First-principles data

PBEsol predicts that Cs2WO2S2 in C2/c (-2.25% biaxial strain in the (001) plane) has a min. optical phonon freq. at Γ (imag. as negative) of 23.08 1/cm, a direction-averaged optical dielectric constant of 3.424 and a directionally averaged long-wavelength refractive index of 1.851.